Computed values

RbFeInCl$_6$ (C2, monoclinic)
functional: r2SCAN+U+rVV10
μ_Fe: 3.62 μ_B